Crystal; Symmetry; Method; Result
triclinic LiSn₂Cl₅; P1, #1; SevenNet-0 (machine-learned potential); lowest ω_opt(Γ) (< 0 if imaginary) 41.47 1/cm
cubic Cs₂NaAlF₆; Fm3̄m, #225; r²SCAN; "lowest ω_opt(Γ) (< 0 if imaginary) 87.28 1/cm; average high-frequency dielectric constant 2.209; directionally averaged long-wavelength refractive index 1.486; Δn (ne − no) 0.000"